At the r2SCAN with HSE06 band edges level, Ti2Pd on an AlGaN2(10-10) substrate (remark: this method failed its lab check) shows an electron barrier of 1.45 eV and a hole barrier of 2.74 eV.